Calculated properties

compound	space group	system	theory	remark	result
tetragonal CaCuF₄	I4/mcm	Vac(Cu)⁰ defect, 24-atom simulation cell	DFT-r2SCAN	doubtful: the moment doesn't fit the electron count, so bands are partly filled on this k-mesh	computed widest gap near the Fermi level 3.849 eV; computed gap between filled and empty levels 0.000 eV
monoclinic La₄S₅O	Cm	(010) face, d_slab = 6.4 Å	DFT-PBE	-	mean distance to the nearest neighbour 2.614 Å; distance between the film's outermost nuclei 5.078 Å; shortest distance between two atoms 2.007 Å
ZnAuGe2	Pmn21	(100) surface, 8.0 Å film	DFT-PBE	-	density of states within about 0.2 eV of the Fermi level 0.338 states/eV per atom
rock-salt InP	Fm-3m	C substituting for P, 1 in 16	DFT-PBEsol	doubtful	substitution energy 3.28 eV
monoclinic ordered Hf₀.₅Zr₀.₅O₂	C2/m	(100) face, d_slab = 17.7 Å	DFT-PBEsol	doubtful: the cells may differ in a second way, such as a distortion that only some of them made, so their differences needn't come from the stated change	electron affinity 3.18 eV
monoclinic GeCSi₆	Cm	(010) face, d_slab = 9.3 Å	DFT-PBE	-	computed band gap 0.00 eV
orthorhombic Li₃Ag₃Sn₂	Pmm2	Vac(Sn)⁰ defect (site 1 of 2), (001) biaxial strain ε = -1% (indexed on the ordered crystal's axes), 32 atoms per cell	DFT-r2SCAN	-	density of states within about 0.4 eV of the Fermi level 0.278 states/eV per atom
HfTi2N3	Immm	(001) surface, 4.6 Å film	DFT-PBEsol	-	density of states within about 0.2 eV of the Fermi level 0.499 states/eV per atom
tetragonal Fe₂Co₆PdPtNi₆	I4̄2m	-	DFT-PBE	-	computed band gap 0.00 eV
orthorhombic ordered Zr₀.₅Ti₀.₅O₂	Pmn2₁	Nb(Ti) defect, 1-in-4 replacement	PBEsol+U	doubtful: the moment doesn't fit the electron count, so bands are partly filled on this k-mesh	net spin moment of the cell 0.777 μB; largest spin moment on one atom 0.434 μB
monoclinic ScAgBr₄	P2/m	sheet, 1 monolayer	PBE+D3(BJ)	-	electron affinity 4.61 eV
TiSiO4	Cmmm	-	DFT-PBEsol	-	lattice constant a 6.239 Å; lattice constant b 6.294 Å; lattice constant c 2.785 Å
Pt2SSe2Te	P3m1	neutral Pt vacancy (next to 6 Se), 24-atom cell, from the pure elements	r2SCAN+D3(BJ)	-	defect formation energy 3.02 eV
tetragonal RuCoNi₂Si₈	P4/mmm	Al(Ni) defect, 1-in-4 replacement	DFT-r2SCAN	doubtful: it includes the strain energy of another functional's geometry	substitution energy 2.20 eV
monoclinic ordered ZnS₀.₇₅Se₀.₂₅	Cm	(010) face, d_slab = 5.8 Å	PBE0@PBE	-	computed band gap 4.53 eV
WMo2	I4/mmm	(110) surface, 8.9 Å film	DFT-PBEsol	-	density of states within about 0.2 eV of the Fermi level 0.842 states/eV per atom